Calculated properties

At the optB88-vdW//rev-vdW-DF2 level, BC* dissociation into B* and C* on Ru(10-15) (remark: not checked against measurements) shows an energy change of the surface reaction, each species adsorbed on its own of -0.05 eV.

At the rev-vdW-DF2//r²SCAN+rVV10 level, the reaction SiMe3(NEt2) → SiMe3* + NEt2* (SiMe3(NEt2) = (diethylamino)trimethylsilane) on bare Mo(110) surface (1.12 nm² cell) (remark: not checked against measurements) shows a ΔE_rxn (separated reactants → adsorbed products) of -2.26 eV.